Cd3Mg3S2Se4 [P-3m1] by HSE06 → formation energy -1.0 eV per atom
MgGeAs2 [I-42d] by PBEsol → formation energy -0.2 eV per atom
NbCo3Si4 [R3] by r²SCAN → formation energy -0.2 eV per atom
As4Se3SCl4 [Cm] by rVV10 → formation energy -0.5 eV per atom
Sr2Lu2Cu2SeS5 [Cm] by PBEsol → formation energy -1.7 eV per atom
NbSi4C5 [P3m1] by MACE-MPA-0 (machine-learned potential) → formation energy -0.1 eV per atom
Ag2SnTe3 [Imm2] by LDA (remark: doubtful: it includes the strain energy of another functional's geometry) → formation energy 0.0 eV per atom
Nb2Ni [I4/mcm] by RPA@r²SCAN → formation energy -0.2 eV per atom
CdSc3N [Pm-3m] by LDA → formation energy -1.2 eV per atom
LuCuSi [P6_3/mmc] by PBEsol+D3(BJ) (remark: doubtful: it includes the strain energy of another functional's geometry) → formation energy -0.7 eV per atom
LiNbRhGa [F-43m] by RPA@r²SCAN → formation energy -0.5 eV per atom
CuGe2P3 [Imm2] by LAK (remark: doubtful: it includes the strain energy of another functional's geometry) → formation energy -0.1 eV per atom
KLiCdS2 [I-4m2] by PBEsol → formation energy -1.1 eV per atom
NaCuZnSnSe4 [I-4] by PBEsol → formation energy -0.5 eV per atom
ZnIn4P4Se [R3m] by WC (remark: doubtful: it includes the strain energy of another functional's geometry) → formation energy -0.3 eV per atom
In3As2Sb [Imm2] by HSE06 (remark: doubtful: it includes the strain energy of another functional's geometry) → formation energy -0.3 eV per atom
ScRhCuSi2 [I-4m2] by revTPSS → formation energy -0.8 eV per atom
ordered Zn0.5Hg0.5Se [Cmmm] by PBEsol → formation energy -0.4 eV per atom
As2Te5 [C2/m] by mBEEF (remark: doubtful: it includes the strain energy of another functional's geometry) → formation energy 0.0 eV per atom
PoCl [C2/m] by HSE06+D3(BJ) → formation energy -0.5 eV per atom
Ba2HgO2Cl2 [C2/m] by MACE-MPA-0+D3(BJ) (machine-learned potential) → formation energy -2.3 eV per atom
Ca2LaAl9 [R-3m] by LDA → formation energy -0.3 eV per atom
Ir4P4TeSe3 [R3] by mBEEF → formation energy -0.6 eV per atom
Zr3Si [I4/mmm] by r²SCAN+rVV10 (remark: doubtful: it includes the strain energy of another functional's geometry) → formation energy -0.3 eV per atom; vs measured: Zr3Si (P42/n): formation enthalpy = -52 kcal/mol (single crystal, 298.15 K)